Computed values

interstitial C at the asymmetric 53° grain boundary (12 -10 -2 3)/(-4 -6 10 13) in hcp Ru, site ranked 64 of 123 from the most stable by a learned potential, 0.77 solute atoms per nm² | r²SCAN + Landauer transport (remark: this method missed its lab check on pure metals' clean boundaries) | solute-induced increase in specific grain boundary resistance 0.021 fΩ m² | specific resistance 0.808 fΩ m² | R̄ (incident from the (12 -10 -2 3) grain) 52.6 % | R̄ (incident from the (-4 -6 10 13) grain) 59.7 % | G/A (Landauer) 0.6953 ×10¹⁵ S/m²
Zn substituting for Al at the Σ3 (112)[1-10] symmetric tilt grain boundary in CsCl-type RuAl, solute coverage of 4.59 nm⁻² | PBEsol + Landauer transport (remark: the same calculation in r2SCAN missed its lab check on pure metals' clean boundaries; may not be converged) | solute-induced increase in specific grain boundary resistance 0.090 fΩ m² | specific resistance 0.712 fΩ m² | mean electron reflection probability 49.4 % | G/A (Landauer) 0.6931 ×10¹⁵ S/m²
Zn-decorated Σ3(112)/[1-10] STGB in fcc-Cu, substitutional solute on the Cu site, 6.39 atoms nm⁻² | LAK + Landauer transport (remark: the same calculation in r2SCAN missed its lab check on pure metals' clean boundaries; may not be converged) | solute-induced increase in specific grain boundary resistance 0.060 fΩ m² | specific resistance 0.169 fΩ m² | mean electron reflection probability 16.0 % | G/A (Landauer) 0.9455 ×10¹⁵ S/m²
Mg substituting for Ni at the Σ3 (112)[1-10] symmetric tilt grain boundary in CsCl-type NiAl, solute coverage of 2.49 nm⁻² | PBEsol + Landauer transport (remark: the same calculation in r2SCAN missed its lab check on pure metals' clean boundaries; may not be converged) | solute-induced increase in specific grain boundary resistance 0.062 fΩ m² | specific resistance 0.342 fΩ m² | mean electron reflection probability 26.4 % | G/A (Landauer) 0.7723 ×10¹⁵ S/m²
Cu at the Σ3 (111)[1-10] symmetric tilt grain boundary (coherent twin) in fcc Ir, substituting for Ir, 1.3 solute atoms per nm² | PBEsol + Landauer transport (remark: the same calculation in r2SCAN missed its lab check on pure metals' clean boundaries; may not be converged) | solute-induced increase in specific grain boundary resistance 0.0967 fΩ m² | specific resistance 0.193 fΩ m² | mean electron reflection probability 27.0 % | G/A (Landauer) 1.399 ×10¹⁵ S/m²
B at the Σ5 (210)[001] symmetric tilt grain boundary in fcc Rh, interstitial, 6.19 solute atoms per nm² | r²SCAN + Landauer transport (remark: this method missed its lab check on pure metals' clean boundaries; the solute changed the boundary's structure; may not be converged) | solute-induced increase in specific grain boundary resistance 0.071 fΩ m² | specific resistance 0.380 fΩ m² | mean electron reflection probability 47.3 % | G/A (Landauer) 1.243 ×10¹⁵ S/m²
interstitial C in a bcc W Σ27 (1 -4 1)/(-11 -4 5) asymmetric GB with 35.4° misorientation, site at rank 11 of 77 in descending stability according to a machine-learned interatomic potential, solute atoms per area 0.78 nm⁻² | PBEsol + Landauer transport (remark: the same calculation in r2SCAN missed its lab check on pure metals' clean boundaries) | solute-induced increase in specific grain boundary resistance 0.082 fΩ m² | specific resistance 1.45 fΩ m² | ⟨R⟩ for electrons impinging from the (1 -4 1) grain 58.0 % | ⟨R⟩ for electrons impinging from the (-11 -4 5) grain 57.2 % | G/A (Landauer) 0.3981 ×10¹⁵ S/m²
silicon at a Σ7 (321)[-111] symmetrical tilt grain boundary in body-centered cubic molybdenum, substitutional solute on the Mo site, 5.38 atoms nm⁻² | LAK + Landauer transport (remark: the same calculation in r2SCAN missed its lab check on pure metals' clean boundaries; the solute changed the boundary's structure; may not be converged) | solute-induced increase in specific grain boundary resistance 0.515 fΩ m² | specific resistance 1.32 fΩ m² | mean electron reflection probability 60.2 % | G/A (Landauer) 0.4568 ×10¹⁵ S/m²
substitutional Cl (Si site) at the (011) twin boundary of NiSi in the MnP structure, solute coverage of 3.01 nm⁻² | PBEsol + Landauer transport (remark: the same calculation in r2SCAN missed its lab check on pure metals' clean boundaries; may not be converged) | solute-induced increase in specific grain boundary resistance 0.25 fΩ m² | specific resistance 2.03 fΩ m² | mean electron reflection probability 53.7 % | G/A (Landauer) 0.2640 ×10¹⁵ S/m²
Al substituting for Sc at the Σ11 (113)[1-10] symmetric tilt grain boundary in L12 Al3Sc, solute coverage of 1.81 nm⁻² | r²SCAN + Landauer transport (remark: this method missed its lab check on pure metals' clean boundaries; may not be converged) | solute-induced increase in specific grain boundary resistance -0.27 fΩ m² | specific resistance 1.47 fΩ m² | mean electron reflection probability 45.7 % | G/A (Landauer) 0.3116 ×10¹⁵ S/m²
symmetric [1-10] tilt grain boundary on the (112) plane of C11b MoSi2 containing Mg in place of Mo, solute coverage of 4.89 nm⁻² | PBEsol + Landauer transport (remark: the same calculation in r2SCAN missed its lab check on pure metals' clean boundaries; may not be converged; sensitive to the cell, as the crystal has few channels) | solute-induced increase in specific grain boundary resistance -4.5 fΩ m² | specific resistance 9.20 fΩ m² | mean electron reflection probability 57.1 % | G/A (Landauer) 0.06205 ×10¹⁵ S/m²
Ni substituting for Si at the (011) twin boundary in C54 TiSi2, 0.88 solute atoms per nm², with a the shortest axis and c the longest | LAK + Landauer transport (remark: the same calculation in r2SCAN missed its lab check on pure metals' clean boundaries; may not be converged) | solute-induced increase in specific grain boundary resistance 0.306 fΩ m² | specific resistance 1.12 fΩ m² | mean electron reflection probability 40.8 % | G/A (Landauer) 0.3643 ×10¹⁵ S/m²
Cl substituting for Co at the Σ11 (113)[1-10] symmetric tilt grain boundary in fluorite CoSi2, solute coverage of 1.07 nm⁻² | LAK + Landauer transport (remark: the same calculation in r2SCAN missed its lab check on pure metals' clean boundaries) | solute-induced increase in specific grain boundary resistance 0.22 fΩ m² | specific resistance 2.26 fΩ m² | mean electron reflection probability 64.2 % | G/A (Landauer) 0.2838 ×10¹⁵ S/m²
substitutional Ir on the Al site at the 52.2° Σ75 (3 -4 0)/(2 -11 10) asymmetric grain boundary in CsCl-type IrAl, areal antisite concentration of 5.95 nm⁻², lowest-energy geometry obtained | PBEsol + Landauer transport (remark: the same calculation in r2SCAN missed its lab check on pure metals' clean boundaries; includes any change in the boundary's own structure; may not be converged) | solute-induced increase in specific grain boundary resistance -0.66 fΩ m²